{"formula": "hydroxylated α-cristobalite SiO2(101) (single silanols, 4.9 OH/nm²)", "case": "band of the wag of SiH2 bonded to N and O (mixed with the C-C stretch of CH3 bonded to C; one mode per cell) at the reacting site after the step O-SiMe3* + SiH2(NEt2)2 → O-SiH2(NEt2)* + SiMe3(NEt2) (earlier: SiMe3(NMe2) binds at O-H and loses NMe2 as HNMe2), 1.6 nm² surface cell", "xc": "DFT-PBEsol", "remark": "not checked against measurements; the product may have lower forms; rough, from few k-points", "infrared intensity (per cell, summed over both in-plane directions) [km/mol]": 18}
{"formula": "a-LaAlO3", "case": "reaction La-O + H2 → La-H + H-O of one molecule with one La-O bond, lowest among the bonds of this kind examined", "xc": "r²SCAN+rVV10", "remark": "this method missed its lab check on reaction energies; a learned potential made the glass; the search is unsure in glasses with a metal; the attacked bond doesn't fully break", "reaction energy (from the free gas and the empty glass, negative if favourable) [eV]": -0.21}
{"formula": "V_Ga close to the coherent Al0.5Ga0.5N/GaN(0001) heterointerface, Al0.5Ga0.5N strained to GaN", "case": "1.0 Å into the GaN from interface 1 (Ga-face (0001) GaN against Al0.5Ga0.5N), site bonded to 4 N", "xc": "TASK", "remark": "one site in one model; the same calculation in HSE06 missed its lab check", "transition level above valence band of GaN (0/-1) [eV]": 0.85, "transition level above valence band of GaN (-1/-2) [eV]": 1.31, "transition level above valence band of GaN (-2/-3) [eV]": 1.73}
{"formula": "Mg-Zr co-doped wurtzite GaN with 16.7% Mg and 16.7% Zr on the cation sites", "case": "film orientation (0001), 0% biaxial strain, single quasi-random Ga32Mg8Zr8N48 supercell, lowest unconstrained path located for switching 48 formula units", "xc": "DFT-r2SCAN", "remark": "not checked against measurements", "switching barrier [meV per formula unit]": 86.0}